In the lab, LuAlO3 (Pnma) shows a thermal conductivity of 11 W/(m K) (perovskite, single crystal, undoped, approximate literature average) and a thermal conductivity of 11 W/(m K) (perovskite, single crystal, 298 K, undoped, approximate average of literature data). Calculations on LuAP (LuAP) with r2SCAN meta-GGA yield a r2SCAN-BTE κl ∥ a at room temperature of 10.28 W m-1 K-1, a κL along b at room temperature (r2SCAN, phonon BTE) of 11.47 W m-1 K-1, a r2SCAN BTE lattice thermal conductivity along c at room temperature of 11.41 W m-1 K-1, a r2SCAN BTE mean free path Λ50 at 50% thermal conductivity accumulation at room temperature of 85.8 nm, a r2SCAN-BTE orientationally averaged lattice thermal conductivity at room temperature in the isotopically pure limit of 11.09 W m-1 K-1 and a 4-phonon to total scattering rate ratio for heat-carrying modes (phonon BTE, r2SCAN, 300 K) of 6.3 %.
Calculations on B1 yttrium monocarbide with r2SCAN meta-GGA yield an incompressibility of 130 GPa.
Calculations on monoclinic Ca4GeN4 in C2/c, #15 with DD-r²SCANH with spin-orbit coupling yield a computed VBM–CBM gap of 3.61 eV.
With r2SCAN meta-GGA, we obtain for hexagonal NSi3Ta5 in P6_3/mcm, #193 a modulus of rigidity of 134 GPa and an E of 339 GPa.
With G₀W₀@r²SCAN, we obtain for orthorhombic AlSc2Si in Amm2, #38 a G0W0 electron lifetime at 2 eV of 4.3 fs, a G0W0 electron inelastic mean free path at 2 eV of 1.5 nm, a G0W0 electron inelastic mean free path at 5 eV of 0.4 nm, a G0W0 quasiparticle lifetime of holes 2 eV below the Fermi level of 3.7 fs and a G0W0 hole inelastic mean free path at 2 eV of 1.6 nm.
Calculations on orthorhombic Cu5Ge2 in Cmcm, #63 with r2SCAN meta-GGA yield a ΔHf of 0.07 eV per atom.
Calculations on Gd2ScNbO7 in Imma with r2SCAN meta-GGA yield a wavenumber of the softest optical phonon of -31 cm-1.
Calculations on orthorhombic phospham in P2_12_12_1, #19 with r²SCAN+rVV10 yield a calculated density of 2.64 g/cm^3, a formation energy with respect to competing phases of -62 meV/atom and a cohesive energy per atom of 4.38 eV per atom.
With r2SCAN meta-GGA, we obtain for ZrTiC in C2/m a modulus of rigidity of 68 GPa and an E of 173 GPa.
Calculations on monoclinic MgO6TiTm2 in P2_1/c, #14 with r²SCAN+rVV10 yield an atomic volume of 10.8 Å³/atom.
Calculations on monoclinic HgMg3O4 in Cm, #8 with HSE06 hybrid DFT (remark: with a line 66% as strong at 81 cm⁻¹) yield a HSE06 Raman shift of the most intense line above 50 cm⁻¹ of 548 cm-1.
With r²SCAN+rVV10, we obtain for tetragonal Hf4N4Ta in I4/m, #87 a net magnetization of 0.00 μB/atom.